WN (space group Pm-3m, no. 221)
functional: DFT-r2SCAN
formation energy: -0.5 eV per atom
observed: WN (δ, WC-type, P-6m2): formation enthalpy = -24.5 kJ/mol (298 K)

Li5Mn2BiP2 (space group I4/mmm)
functional: DFT-r2SCAN
net magnetic moment: 0.0 μB per atom

NpFe4P12 (space group Im-3)
functional: DFT-HSE06
calculated least direct gap: 0.78 eV

chalcopyrite BeSiP2
functional: DFT-HSE06
calculated least direct gap: 1.87 eV

Fe4TlSb12 (space group Im-3)
functional: DFT-r2SCAN
formation energy: 0.0 eV per atom

KBiTi2O6 (space group Pmm2, no. 25)
functional: r²SCAN+U
formation energy: -2.7 eV per atom

Rb4Cr6S7 (space group Amm2, no. 38)
functional: r²SCAN+rVV10
formation energy: -1.0 eV per atom

KMo2F7 (space group Fm-3m, no. 225)
functional: DFT-HSE06
formation energy: -2.3 eV per atom

ZrSeS (space group P3m1)
functional: DFT-r2SCAN
density: 4.40 g/cm³

TmMn4Ge2 (space group P4_2/mnm, no. 136), double counting: fixed, kelvin: 600
functional: PBEsol+DMFT at 600 K with a fixed double counting
remark: 4f levels left out
magnetic ions' share of the states at the poorer edge of the gap by DMFT, taken as 0 if there is no gap or a wide band sets it: 0.0 %

K2OsO4 (space group I4/mmm, no. 139)
functional: DFT-r2SCAN
volume: 14 Å³ per atom

GdN (space group Fm-3m, no. 225)
functional: DFT-PBE
formation energy: -1.6 eV per atom
observed: formation enthalpy = -331 kJ/mol, or -1.72 eV/atom (rock salt)